Computed values

At the DFT-r2SCAN level, HfO2: the (−111) surface of monoclinic HfO2 with 2 F and 1 H added, structure 91c096 shows a ΔE vs. initial structure of -2.13 eV.